Simulation summary

When the (1 1 8) surface of Fe$_{2}$Pt [I4$_{1}$/amd] is calculated with DFT (r2SCAN), the WF is 4.75 eV.
When the (1 1 0) surface of cubic SrVO$_{3}$ is calculated with DFT (r2SCAN), the WF is 4.12 eV.
We ran DFT-PBEsol on the (110) surface of Ta3Si [P42/n] and found that its WF is 3.86 eV.
When the (1 0 0) surface of Ti$_{2}$RhAl [I4/mmm] is calculated with DFT (r2SCAN), the WF is 3.99 eV.
When the (331) surface of Nb2TcOs [Fm-3m] is calculated with DFT (r2SCAN), the WF is 4.11 eV.
When the (011) surface of VCr2C2 [Cmcm] (no spin) is calculated with r2SCAN+rVV10, the WF is 4.22 eV.
When the (0 0 1) surface of Ca$_{3}$PdN [Pnma] is calculated with DFT (r2SCAN), the WF is 2.59 eV.
When the (0 0 1) surface of Ni$_{5}$B$_{3}$ [I4/mcm] (spin polarization neglected) is calculated with DFT (r2SCAN), the WF is 5.27 eV.
We ran DFT-PBEsol on AlCu4Ce (2 0 1) [Cmmm] and found that its WF is 3.74 eV.
We ran DFT (r2SCAN) on the (2 2 1) surface of Nb$_{3}$Pd [Pm$\bar{3}$n] and found that its WF is 3.90 eV.
When the (1 0 0) surface of BaPdTl [Pbcm] is calculated with DFT (r2SCAN), the WF is 1.92 eV.
We ran DFT (r2SCAN) on the (111) surface of SrPd2Ga2 [P4/nmm] and found that its WF is 3.57 eV.
We ran DFT-PBEsol on the (3 0 1) surface of Ta$_{8}$W [I4/mmm] and found that its WF is 4.84 eV.
We ran DFT (r2SCAN) on the (1 1 0) surface of La$_{2}$AuSi$_{3}$ [Fmmm] and found that its WF is 3.50 eV.
We ran r2SCAN+rVV10 on the (01$\bar{1}$5) surface of Sb$_{3}$Te$_{2}$ [R$\bar{3}$m] and found that its WF is 4.63 eV.
We ran DFT (r2SCAN) on the (1 0 1) surface of PuSi [Pnma] and found that its WF is 2.30 eV.
When the (2 0 3) surface of Ag$_{4}$ZnGa [Pnma] is calculated with RPBE, the WF is 4.21 eV.
When the (11$\bar{2}$0) surface of Zr$_{2}$RuGa$_{3}$ [P6$_{3}$/mmc] is calculated with DFT (r2SCAN), the WF is 4.07 eV.
When the (2 1 0) surface of A15 V$_{3}$Ir is calculated with r2SCAN+rVV10, the WF is 4.46 eV.
When the (0001) surface of ErLu2Fe9 [R-3m] is calculated with DFT (r2SCAN), the WF is 3.09 eV.
We ran DFT (r2SCAN) on the (1 2 1) surface of Zr$_{2}$W$_{3}$Si$_{4}$ [Pnma] and found that its WF is 4.47 eV.
When the (0 0 1) surface of VCr$_{2}$B$_{4}$ [Immm] (spin polarization neglected) is calculated with DFT (r2SCAN), the WF is 4.12 eV.
We ran DFT (r2SCAN) on the (213) surface of ScTi2Co3 [P4/mmm] and found that its WF is 3.54 eV.
When the (101) surface of TiTe3 [P21/m] is calculated with rev-vdW-DF2, the WF is 4.86 eV.
When the (1 0 4) surface of Mn$_{3}$FeAl$_{4}$ [P4/mmm] is calculated with DFT (r2SCAN), the WF is 4.61 eV.
We ran DFT (r2SCAN) on the (10$\bar{1}$2) surface of Ho$_{5}$Tl$_{3}$ [P6$_{3}$/mcm] and found that its WF is 3.71 eV.
When the (1 1 1) surface of ThNi$_{2}$Si$_{2}$ [P4/nmm] (spin polarization neglected) is calculated with DFT (r2SCAN), the WF is 4.02 eV.
We ran DFT (r2SCAN) on the (101) surface of Fe5Ni3 [P4/mmm] and found that its WF is 4.42 eV.
We ran DFT (r2SCAN) on the (01$\bar{1}$8) surface of SrHf$_{3}$N$_{4}$ [R$\bar{3}$m] and found that its WF is 2.14 eV.
When the (1 0 0) surface of PdBi$_{3}$ [Im$\bar{3}$] is calculated with DFT (r2SCAN), the WF is 4.23 eV.
When the (20$\bar{2}$1) surface of ThFe$_{3}$Al$_{2}$ [P6/mmm] is calculated with DFT (r2SCAN), the WF is 3.83 eV.
When the (1 1 0) surface of VOs [Pm$\bar{3}$m] is calculated with DFT (r2SCAN), the WF is 4.78 eV.